Computed values

Crystal & Case & Method & Remark & Result \\
\hline
gaseous TiH4⁻ & doublet, anion of: titanium tetrahydride & ωB97X-D3(BJ) & - & zero-point energy 0.503 eV; lowest harmonic wavenumber 271 cm-1; highest harmonic wavenumber 1558 cm-1 \\
gaseous AlMe(OMe) & name: methoxo(methyl)aluminium & ωB97X-D3(BJ) & - & zero-point energy 2.102 eV \\
gaseous Sb(OH)3 & name: trihydroxoantimony & ωB97X-D3(BJ) & - & zero-point energy 1.086 eV; lowest harmonic wavenumber 126 cm-1; highest harmonic wavenumber 3892 cm-1 \\
gaseous YH(OEt)2⁺ & doublet, cation of: diethoxohydridoyttrium & ωB97X-D3(BJ) & - & zero-point energy 3.873 eV \\
gaseous BCl(OtBu) & name: (tert-butoxo)chloroboron & ωB97X-D3(BJ) & - & zero-point energy 3.563 eV \\
gaseous WMe5⁻ & triplet, anion of: pentamethyltungsten & ωB97X-D3(BJ) & - & zero-point energy 4.694 eV \\
gaseous Sn(allyl)Me3 & name: (allyl)trimethyltin & ωB97X-D3(BJ) & - & zero-point energy 4.867 eV \\
gaseous Ta(CF3)Cl4⁺ & doublet, cation of: tetrachloro(trifluoromethyl)tantalum & ωB97X-D3(BJ) & - & zero-point energy 0.533 eV \\
gaseous TiCp(OMe)3 & name: (cyclopentadienyl)trimethoxotitanium & ωB97X-D3(BJ) & - & zero-point energy 5.764 eV \\
gaseous SnCl3(acac)⁺ & doublet, cation of: (acetylacetonato)trichlorotin & ωB97X-D3(BJ) & - & zero-point energy 3.135 eV \\
gaseous AlMe(OMe)⁺ & singlet, cation of: methoxo(methyl)aluminium & ωB97X-D3(BJ) & - & zero-point energy 2.148 eV \\
gaseous In(NEtMe)2 & name: bis(ethylmethylamido)indium & ωB97X-D3(BJ) & - & zero-point energy 5.981 eV \\
gaseous GeF2Br2 & name: dibromodifluorogermane & ωB97X-D3(BJ) & - & zero-point energy 0.190 eV; lowest harmonic wavenumber 94 cm-1; highest harmonic wavenumber 758 cm-1 \\
gaseous Ti(vinyl)4 & name: tetravinyltitanium & ωB97X-D3(BJ) & - & zero-point energy 4.491 eV \\
gaseous CH2SiH3 & name: silylmethyl radical & ωB97X-D3(BJ) & - & zero-point energy 1.291 eV; lowest harmonic wavenumber 58 cm-1; highest harmonic wavenumber 3252 cm-1 \\
gaseous B(SMe)3 & name: tris(methanethiolato)borane & ωB97X-D3(BJ) & - & zero-point energy 3.369 eV \\
gaseous Ta(NtBu)Cl⁺ & doublet, cation of: (tert-butylimido)chlorotantalum & ωB97X-D3(BJ) & - & zero-point energy 3.504 eV \\
gaseous SiF3(OH) & name: trifluoro(hydroxy)silane & ωB97X-D3(BJ) & - & zero-point energy 0.645 eV; lowest harmonic wavenumber 154 cm-1; highest harmonic wavenumber 3939 cm-1 \\
gaseous NbBr5⁻ & doublet, anion of: niobium pentabromide & ωB97X-D3(BJ) & - & zero-point energy 0.108 eV; highest harmonic wavenumber 310 cm-1 \\
gaseous SiCl3Br⁺ & doublet, cation of: bromotrichlorosilane & ωB97X-D3(BJ) & - & zero-point energy 0.184 eV; lowest harmonic wavenumber 105 cm-1; highest harmonic wavenumber 730 cm-1 \\
gaseous AlMe(Me-amd)⁻ & singlet, anion of: (N,N'-dimethylacetamidinato)(methyl)aluminium & ωB97X-D3(BJ) & - & zero-point energy 4.504 eV \\
gaseous ZrEt & name: ethylzirconium & ωB97X-D3(BJ) & a ground state's spin is unsure & zero-point energy 1.695 eV; lowest harmonic wavenumber 80 cm-1; highest harmonic wavenumber 3124 cm-1 \\
gaseous OAc⁺ & singlet, rearranged, cation of: the neutral radical of the acetato ligand & ωB97X-D3(BJ) & - & zero-point energy 1.384 eV; lowest harmonic wavenumber 77 cm-1; highest harmonic wavenumber 3270 cm-1 \\
gaseous Ge(dmamp) & name: (1-dimethylamino-2-methyl-2-propoxo)germanium & ωB97X-D3(BJ) & - & zero-point energy 5.498 eV \\
gaseous MoH2F3⁺ & triplet, rearranged, cation of: trifluorodihydridomolybdenum & ωB97X-D3(BJ) & - & zero-point energy 0.594 eV; lowest harmonic wavenumber 94 cm-1; highest harmonic wavenumber 3814 cm-1 \\
gaseous RuF5⁺ & triplet, cation of: ruthenium pentafluoride & ωB97X-D3(BJ) & - & zero-point energy 0.352 eV; lowest harmonic wavenumber 161 cm-1; highest harmonic wavenumber 848 cm-1 \\
gaseous ZnMe(SiMe3)⁻ & doublet, anion of: methyl(trimethylsilyl)zinc & ωB97X-D3(BJ) & the ion is at best metastable & zero-point energy 3.944 eV \\
gaseous SnH2F2⁻ & doublet, anion of: difluorodihydridotin & ωB97X-D3(BJ) & - & zero-point energy 0.419 eV; lowest harmonic wavenumber 123 cm-1; highest harmonic wavenumber 1808 cm-1 \\
gaseous c-C4F6⁺ & doublet, cation of: hexafluorocyclobutene & ωB97X-D3(BJ) & - & zero-point energy 1.109 eV \\
gaseous GeF2(NH2)⁺ & singlet, cation of: amidodifluorogermanium & ωB97X-D3(BJ) & - & zero-point energy 0.849 eV; lowest harmonic wavenumber 191 cm-1; highest harmonic wavenumber 3665 cm-1 \\
gaseous TiCl2(NEtMe)⁻ & triplet, anion of: dichloro(ethylmethylamido)titanium & ωB97X-D3(BJ) & - & zero-point energy 3.023 eV \\
gaseous CH2C≡CH⁻ & singlet, anion of: propargyl radical & ωB97X-D3(BJ) & - & zero-point energy 1.113 eV; lowest harmonic wavenumber 386 cm-1; highest harmonic wavenumber 3181 cm-1 \\